Calculated properties

crystal, space group, system, theory, net μ_spin per cell [μB], largest atomic spin magnetic moment [μB]
SiO2, Cc, "Sb substituting for Si (site 2 of 2), 1 in 12", r²SCAN, 1, 0.206